DFT results

Compound & Symmetry & System & Theory & Volume [Å³ per atom] \\
\hline
HfTi$_{3}$Si$_{2}$C$_{6}$ & P3m1, #156 & - & LDA & 12 \\
InGaS$_{2}$ & I4/mcm, #140 & - & PET-OMat-S (machine-learned potential) & 24 \\
Sc$_{2}$Te & I4/mmm, #139 & -3% biaxial strain parallel to (001) & LDA & 20 \\
Al$_{4}$SnSiSe$_{2}$ & I$\bar{4}$, #82 & - & r²SCAN-L & 25 \\
Ba$_{2}$MgS$_{2}$Cl$_{2}$ & I4/mmm, #139 & - & PET-OMAD-S (machine-learned potential) & 27 \\
chalcopyrite CdSnAs$_{2}$ & I$\bar{4}$2d, #122 & - & HSE & 28 \\
AlGaTeSe2 & Cm & - & PET-MAD-S 1.6+D3(BJ) (machine-learned potential) & 25 \\
Zn$_{3}$CdO$_{2}$S$_{2}$ & C2, #5 & +3% biaxial strain parallel to (001) & GGA-PBEsol & 16 \\